Simulation summary

r2SCAN+rVV10 run on monoclinic Y4N2Te3 (P21/c) finished: mean atoms-in-molecules (AIM) basin volume for Y = 15.8 Å^3, mean atoms-in-molecules (AIM) basin volume for N = 18.4 Å^3, mean atoms-in-molecules (AIM) basin volume for Te = 44.2 Å^3
r²SCAN run on orthorhombic BaScF5 (Immm) finished: mean atoms-in-molecules (AIM) basin volume for Ba = 26.1 Å^3, mean atoms-in-molecules (AIM) basin volume for Sc = 8.2 Å^3, mean atoms-in-molecules (AIM) basin volume for F = 17.8 Å^3
r²SCAN run on Er2Ni3Si5 (Ibam) finished: mean atoms-in-molecules (AIM) basin volume for Er = 14.5 Å^3, mean atoms-in-molecules (AIM) basin volume for Ni = 14.2 Å^3, mean atoms-in-molecules (AIM) basin volume for Si = 14.9 Å^3
r²SCAN run on La2Pd2SnP (P-6m2) finished: mean atoms-in-molecules (AIM) basin volume for La = 22.3 Å^3, mean atoms-in-molecules (AIM) basin volume for Pd = 23.3 Å^3, mean atoms-in-molecules (AIM) basin volume for Sn = 27.4 Å^3, mean atoms-in-molecules (AIM) basin volume for P = 23.9 Å^3
r²SCAN run on Sr2FeCuSn4 (Amm2) finished: mean atoms-in-molecules (AIM) basin volume for Sr = 20.5 Å^3, mean atoms-in-molecules (AIM) basin volume for Fe = 18.4 Å^3, mean atoms-in-molecules (AIM) basin volume for Cu = 18.7 Å^3, mean atoms-in-molecules (AIM) basin volume for Sn = 32.2 Å^3
r²SCAN run on cubic LaCuAgIn (F-43m) finished: mean atoms-in-molecules (AIM) basin volume for La = 21.5 Å^3, mean atoms-in-molecules (AIM) basin volume for Cu = 19.3 Å^3, mean atoms-in-molecules (AIM) basin volume for Ag = 22.4 Å^3, mean atoms-in-molecules (AIM) basin volume for In = 24.1 Å^3
r²SCAN run on monoclinic YOF (P21/c) finished: mean atoms-in-molecules (AIM) basin volume for Y = 12.5 Å^3, mean atoms-in-molecules (AIM) basin volume for O = 14.9 Å^3, mean atoms-in-molecules (AIM) basin volume for F = 15.2 Å^3
r²SCAN run on orthorhombic SrAu6InSb2 (Cmcm) finished: mean atoms-in-molecules (AIM) basin volume for Sr = 19.6 Å^3, mean atoms-in-molecules (AIM) basin volume for Au = 23.4 Å^3, mean atoms-in-molecules (AIM) basin volume for In = 17.6 Å^3, mean atoms-in-molecules (AIM) basin volume for Sb = 29.1 Å^3
r²SCAN run on monoclinic Sc3Au4Al2 (C2/m) finished: mean atoms-in-molecules (AIM) basin volume for Sc = 11.3 Å^3, mean atoms-in-molecules (AIM) basin volume for Au = 28.8 Å^3, mean atoms-in-molecules (AIM) basin volume for Al = 8.9 Å^3
r²SCAN run on Co5Pt7 (Cm) finished: mean atoms-in-molecules (AIM) basin volume for Co = 10.2 Å^3, mean atoms-in-molecules (AIM) basin volume for Pt = 16.3 Å^3
r²SCAN run on monoclinic AgBi2S3Cl (P21/m) finished: mean atoms-in-molecules (AIM) basin volume for Ag = 18.3 Å^3, mean atoms-in-molecules (AIM) basin volume for Bi = 22.5 Å^3, mean atoms-in-molecules (AIM) basin volume for S = 24.9 Å^3, mean atoms-in-molecules (AIM) basin volume for Cl = 27.5 Å^3
r2SCAN+rVV10 run on RbSrZnCl5 (C2/c) finished: mean atoms-in-molecules (AIM) basin volume for Rb = 29.4 Å^3, mean atoms-in-molecules (AIM) basin volume for Sr = 18.8 Å^3, mean atoms-in-molecules (AIM) basin volume for Zn = 12.7 Å^3, mean atoms-in-molecules (AIM) basin volume for Cl = 36.6 Å^3